First-principles data

Formula & Functional & Perpendicular height of scandium measured from the outermost atoms of the clean surface [Å] & off-center displacement of Sc [Å] & Distance between Sc and the closest W atom [Å] & Distance between Sc and the closest Si atom [Å] & Bader charge of the scandium atom [e] & Maximum host-atom displacement Δr$_{max}$ [Å] \\
\hline
single Sc-for-Si substitution in the top atomic layer of the Si-terminated (112) facet of tetragonal-phase WSi$_{2}$ & rev-vdW-DF2 & 0.34 & 0.36 & 2.72 & 2.76 & 1.30 & 0.22 \\